Computed values

Q: What does ωB97M-V/SMD//B3LYP-D4 give for the third transition state in the aqueous cleavage of the Si-Si bond of SiH-Si across the dimer of a nine-atom cage cut from Si(100) and capped with H (a cluster model of silicon) by OH⁻ (3 further explicit waters, etchant at 1 mol/L, associative path; at this point: H transfer)?
A: The IAO charge on the central Si atom is 0.70 e and the net atomic charge of the leaving Si from IAO population analysis is -0.18 e.

Task: estimate the ωB97M-V/SMD//B3LYP-D4 result for the fourth intermediate in the aqueous oxidation of the Si-Sn bond of SiF3-SnH3 (a cluster model of SiGeSn) by HO2⁻ (3 further explicit waters, etchant at 1 mol/L, multistep oxidation; at this point: with the bond broken and a new group on the center).
Answer: IAO charge on the central Si atom 2.01 e and net atomic charge of the leaving Sn from IAO population analysis -0.15 e